crystal	system	functional	remark	result
Si(100)-(2×1), with one H on each dimer atom	etch step (*Si)2(*SiH)SiF + HF(g) → (*Si)2SiF2 + *SiH2 (HF breaking the Si-Si dimer bond), 1.18 nm² cell	r2SCAN+rVV10	not checked against measurements	reactant adsorption energy before reaction (negative means binding) -0.39 eV; reaction energy from the separated reactants to the product -1.59 eV
(101) surface of α-cristobalite SiO2 with a single-silanol density of 4.9 nm⁻²	etch step (*O)2Si(OH)2 + HCOOH(g) → (*O)Si(OCHO)(OH)2 + *OH (HCOOH breaking the Si-O back bond; once the site has reacted with 1 H2O), periodic slab with a lateral area of 1.63 nm²	r2SCAN+rVV10	not checked against measurements	E_ads of the reactant (negative if bound) -0.89 eV; reaction energy from separated reactants to product -0.03 eV; reaction energy ΔE at the best site identified (product minus isolated reactants) -0.35 eV